{"compound": "TiTa2Mo", "space_group": "Immm", "system": "Sn substituting for Ta, 1 in 18", "method": "r²SCAN", "lattice parameter along the a axis [angstrom]": 3.251, "lattice parameter b [angstrom]": 4.625, "length of lattice vector c [angstrom]": 9.148, "average distance from the dopant site to its 14 nearest neighbors [angstrom]": 3.042, "ΔV/V (per-atom volumes) [%]": 0.506}
{"compound": "GeSi8C", "space_group": "Cm", "method": "LDA", "remark": "doubtful: it includes the strain energy of another functional's geometry", "E_form [eV/atom]": 0.1}
{"compound": "In4GaAs3Sb2", "space_group": "R3m", "system": "(11-20) surface, 4.4 Å film", "method": "LDA", "remark": "doubtful: it includes the strain energy of another functional's geometry", "surface energy per unit area [J/m2]": 0.5}
{"compound": "Nb2Ru3Al", "space_group": "P4/mmm", "method": "PET-OMat-S (machine-learned potential)", "remark": "without LO-TO splitting", "ω_max(Γ) [cm-1]": 344}
{"compound": "KNaLaNbO5", "space_group": "P4/nmm", "system": "Ru-for-Nb substitution (Ru(Nb)), 1 in 4", "method": "optPBE-vdW", "remark": "doubtful: it includes the strain energy of another functional's geometry", "substitutional energy [eV]": 7.4}
{"compound": "Ta4GaSe4S4", "space_group": "F-43m", "method": "r2SCAN+SOC", "volume [Å^3/atom]": 21}
{"compound": "L12 TaCo3", "space_group": "Pm-3m", "method": "r²SCAN", "D(E) averaged from about 0.4 eV below to about 0.4 eV above EF [states/eV per atom]": 0.810}
{"compound": "SnGeTe3", "space_group": "P-31m", "system": "2D form, 2 layers", "method": "r2SCAN+rVV10", "E_vac − EF [eV]": 4.9}